DFT results

orthorhombic Pu2Rb2Br7 (Cmmm)
functional: r2SCAN+rVV10
magnetization M: 1.00 Bohr magnetons per atom